First-principles data

r2SCAN+rVV10 predicts that NaCl-type HgS (remark: doubtful) has a 589 nm extinction coefficient of 0.464. r2SCAN predicts that Mn2Ta2O7 (C2/m) (remark: not the ground state) has a CBM effective mass of 1.67 m0. PBEsol predicts that InSiO3 (P-31m) has an elastic constant C13 of 60.73 GPa, an elastic constant C33 of 186.2 GPa, an elastic constant C44 of 25.42 GPa, a polycrystalline Poisson's ratio ν (Hill average) of 0.317, a longitudinal sound velocity vl (polycrystalline) of 6.439 km s⁻¹ and an isotropic aggregate VS of 3.330 km s⁻¹. MS0 predicts that the (11-20) surface plane of MgCd4S3Se2 (R3m) (6.3-Å-thick slab) has a VBM depth below vacuum of 5.94 eV. BEEF-vdW predicts that a neutral Cu interstitial in MgMoO4 (Cmcm) (36-atom cell, from the pure elements) (remark: doubtful: it includes the strain energy of another functional's geometry) has a defect formation energy of 2.51 eV. LDA predicts that a Cr atom occupying a Mn lattice site in G-phase MnAl12 (on 1 of 4 sublattice sites) has a D(E) averaged from about 0.4 eV below to about 0.4 eV above EF of 0.321 states/eV per atom. r2SCAN gives a B atom occupying a Ga lattice site (site 2 of 3) in Ga3Al3As2Sb4 (P3m1) (on 1 of 12 sublattice sites) a cell length a of 4.211 Å, a cell parameter along the c axis of 20.84 Å, an average of the 4 shortest interatomic distances from the doping site of 2.324 Å and a change in average atomic volume of -1.897 %. MS1 predicts that SnPt2STe5 (Cm) has a D(E) averaged from about 0.4 eV below to about 0.4 eV above EF of 0.290 states/eV per atom. LDA gives Ag substituting for Au in Mg2AuSn (P4/mmm) (1 in 8) (remark: doubtful: it includes the strain energy of another functional's geometry) a ΔE_sub of 0.80 eV. r2SCAN gives RhNiPt3 (Cm) a formation enthalpy of -0.06 eV/atom. PBEsol gives Y4BSeS2 (Cmmm) an incompressibility of 91 GPa. MACE-MPA-0 (machine-learned potential) predicts that Ta2WB6 (R-3m) has a Hill shear modulus of 185.8 GPa, an isotropic Young's modulus in the Voigt–Reuss–Hill (VRH) scheme of 447.9 GPa, a highest Gamma-point phonon wavenumber of the calculated cell of 841.4 1/cm, a ΔE_mix vs. P6/mmm TaB2 and P6/mmm WB2 of -19.33 meV atom⁻¹, a polycrystalline Poisson's ratio ν (Hill average) of 0.206 and a longitudinal sound velocity vl (polycrystalline) of 6.371 km s⁻¹. MACE-MPA-0 (machine-learned potential) predicts that LaCuNiGe2 (P4/nmm) has an incompressibility of 91 GPa. r2SCAN gives the (001) surface plane of HfTi4C2N3 (C2/m) (4.8-Å-thick slab) a work function of 3.93 eV. r2SCAN predicts that a Ga atom occupying a Zn lattice site in FrZnAs (P-6m2) (on 1 of 12 sublattice sites) has a ΔE_sub of 0.69 eV. LDA gives a (010)-oriented film of MgTe (around 14 Å in thickness) a conduction band minimum below the vacuum level of 3.68 eV. SevenNet-0+D3(BJ) (machine-learned potential) predicts that a P atom occupying a Se lattice site (site 1 of 2) in NbSe2Br2 (C2/m) (on 1 of 20 sublattice sites) has a ΔE_sub of 0.50 eV. mBEEF predicts that the (001) surface of Hf2Sn (I4/mmm) (9.6 Å film) has a surface energy of 2.65 J/m². PBEsol gives Mg2ZnO3 (P4/nmm) a cell volume per atom of 9.5 Å3/atom. GAM predicts that a Cd atom occupying an In lattice site in InGa2AlAs4 (Pmm2) (on 1 of 4 sublattice sites) (remark: doubtful) has a total spin magnetic moment of the cell of 0.332 μB and a highest spin moment of any atom of 0.037 μB. BLYP predicts that a neutral Ni-on-Cr antisite defect in CrNi3Te4 (P-43m) (32-atom supercell, elemental reference states) (remark: doubtful: it includes the strain energy of another functional's geometry) has a defect formation energy of 0.26 eV. r2SCAN predicts that the (100) surface plane of MgGa2Al2 (I4/mmm) (8.2-Å-thick slab) has a work function of 4.39 eV. PBEsol gives BaZnSe2 (P4_2/m) an elastic constant C44 of 16.66 GPa, a polycrystalline Poisson's ratio ν (Hill average) of 0.292, a longitudinal sound velocity vl (polycrystalline) of 3.155 km s⁻¹, an isotropic aggregate VS of 1.711 km s⁻¹, a θD from elastic constants of 175.2 K and a directionally averaged hole effective mass (harmonic mean) of 0.610 m0. rev-vdW-DF2 predicts that the (100) surface of Pd8SnAs2 (P-1) (4.5 Å film) (remark: doubtful: it includes the strain energy of another functional's geometry) has a surface energy of 1.29 J/m².